{"formula": "tetragonal Au4LiF5", "sg": "#79", "xc": "HSE06", "calculated energy band gap [eV]": 0.30}
{"formula": "tetragonal ScKRb2F6", "sg": "#87", "xc": "diffusion Monte Carlo on cohesion (with LDA's fixed nodes)", "E_coh (DMC) [eV/atom]": 4.79}
{"formula": "Ca3Ag4Al5Si2", "sg": "Immm", "xc": "r2SCAN", "calculated energy band gap [eV]": 0.00}
{"formula": "trigonal BiHgAs(01-12) surface", "sg": "#156", "xc": "r2SCAN+rVV10", "remark": "perhaps lowered by a distortion", "surface formation energy [J/m2]": 0.47}
{"formula": "orthorhombic Ni3Sr2Si2", "sg": "#51", "xc": "r2SCAN", "cell volume per atom [Å³/atom]": 19.0}
{"formula": "hexagonal ZnHf5Sb3(10-10) surface", "sg": "#193", "xc": "r2SCAN", "E_vac − E_F [eV]": 4.20}
{"formula": "Cd4Se3S", "sg": "P-43m", "xc": "r2SCAN+rVV10", "calculated density [g/cm³]": 5.42, "E_compound − E_competing phases [meV/atom]": 5, "cohesion energy [eV/atom]": 2.79}
{"formula": "CaRhIn2", "sg": "Pnma", "xc": "r2SCAN", "ΔE_f [eV/atom]": -0.63}